First-principles data

formula  case  theory  remark  EB(F 1s) (adsorbate-free surface E_vac = 0, calibrated to one experimental line) [eV]
a-HfO2 with F coverage of 6.7 nm⁻²  F atom (bonded to Hf of the surface) of intact adsorbed ClF3, adsorbed at a surface density of 0.84 × 10¹⁴ per cm²  HSE06 ΔSCF on r2SCAN+rVV10 geometries  its lab check passed, but had no case like this; one small patch, and a learned potential made the glass; the surface is metastable, as it has a lower form; partly dissociated, with a bond stretched by over 18%; at best metastable, as a reacted form is lower  689.54